Relaxed structures from a DFT study of a free-standing 0.65 nm diameter [0001] nanowire of Ta2N (P-3m1); 12 atoms per repeat

They can include metastable forms, forms that only their symmetry keeps from distorting, and reference structures, such as a clean host or a free molecule. Many lattices were held, and may come from another functional.

A wire (4 N and 8 Ta atoms), relaxed in PBEsol:
12
Lattice="4.8955 0 0 0 16.4 0 0 -8.2 14.2028" pbc="T F F"
Ta 1.373 4.633 4.613
Ta 3.664 3.194 5.432
Ta 3.523 5.989 5.396
N 0 4.625 6.191
N 4.624 1.655 6.385
Ta 1.25 3.009 7
Ta 1.232 5.999 7.051
Ta 3.634 1.857 7.986
Ta 3.645 4.733 7.996
N 0 3.108 8.82
N 0.272 5.943 8.861
Ta 1.262 4.455 9.486

A wire (4 N and 8 Ta atoms), relaxed in r2SCAN:
12
Lattice="4.8955 0 0 0 16.4 0 0 -8.2 14.2028" pbc="T F F"
Ta 1.35 4.639 4.593
Ta 3.657 3.198 5.414
Ta 3.545 6.003 5.381
N 0 4.611 6.216
N 4.628 1.661 6.387
Ta 1.272 2.987 7.009
Ta 1.238 6.012 7.039
Ta 3.64 1.834 7.988
Ta 3.623 4.737 8.019
N 0 3.113 8.809
N 0.268 5.938 8.856
Ta 1.255 4.465 9.506

A wire (4 N and 8 Ta atoms, spin-polarized), relaxed in r2SCAN:
12
Lattice="4.8955 0 0 0 16.4 0 0 -8.2 14.2028" pbc="T F F"
Ta 1.385 4.622 4.604
Ta 3.688 3.159 5.394
Ta 3.511 6.002 5.402
N 0 4.617 6.206
N 4.666 1.655 6.383
Ta 1.297 3.009 6.999
Ta 1.209 6.049 7.064
Ta 3.664 1.824 7.979
Ta 3.599 4.735 7.996
N 0 3.108 8.818
N 0.229 5.945 8.861
Ta 1.231 4.477 9.512
